DFT results

Crystal, Space group, System, Functional, Remark, WF [eV]
PtCu5Zn6, "Immm, No. 71", "(001) face, 17.2 Å film", DFT (PBEsol), -, 4.6
nickel dioxide, -, "Cl-on-O substitution (Cl(O)) in a sheet, 1 in 24", DFT (PBEsol), doubtful, 6.7
W2Cr, "I4/mmm, No. 139", "(101) face, 11.6 Å film", HSEsol, -, 3.8
Ti2Ru, "Cmcm, No. 63", "(010) face, 6.6 Å film", DFT (PBEsol), -, 4.4